Calculated properties

r2SCAN predicts that the (110) surface of TiFeCuAl (space group F-43m) (16.6 Å film) has a work function Φ of 4.40 eV.

r2SCAN predicts that Ti2PtCuAl2(11-20) (space group P-6m2, hexagonal) (thickness t = 8.7 Å) has a work function Φ of 4.72 eV.

HSE06 predicts that V4NiGa(010) (space group Cmmm, orthorhombic) (thickness t = 18.6 Å) has a work function Φ of 4.99 eV.

r2SCAN predicts that ScPtNiGa(11-20) (space group P-6m2, hexagonal) (thickness t = 8.3 Å) has a work function Φ of 4.33 eV.

r2SCAN gives Y5Fe2(001) (space group C2/c, monoclinic) (thickness t = 10.3 Å) a work function Φ of 3.19 eV.

mBEEF predicts that the (010) surface of HfTiNiSi3 (space group Amm2) (7.4 Å film) has a work function Φ of 4.50 eV.

PBEsol gives the (100) surface of Mn3Al2B2 (space group Cmmm) (7.1 Å film) a work function Φ of 4.01 eV.

AM05 gives Ta2WB2(100) (space group P4/mbm, tetragonal) (thickness t = 15.2 Å) a work function Φ of 3.82 eV.

PBEsol gives the (110) surface of IrCoCuAl (space group F-43m) (6.2 Å film) a work function Φ of 5.01 eV.

PBEsol predicts that ScHfN2(11-20) (space group R-3m, rhombohedral) (thickness t = 4.8 Å) has a work function Φ of 2.95 eV.

v2-sregTM predicts that a sheet of MoReS3Se (space group P2/m) (2 layers) has a work function Φ of 4.37 eV.

HSE06 predicts that the (100) surface of Fe2PdNi (space group I4/mmm) (7.2 Å film) (remark: doubtful: the cells may be in different spin or electronic states, so their differences needn't come from the stated change) has a work function Φ of 4.33 eV.